Calculated properties

- orthorhombic WSnO4: r2SCAN+rVV10 density 7.49 g/cm³, energy above competing phases 0 meV/atom, cohesive energy 5.92 eV/atom